Computed values

According to hybrid DFT (HSE06), Y2Si (space group R-3m, no. 166) has a density of states within about 0.2 eV of the Fermi energy of 0.579 states/eV per atom and an avg. Fermi velocity vF of 3.385 10⁵ m/s.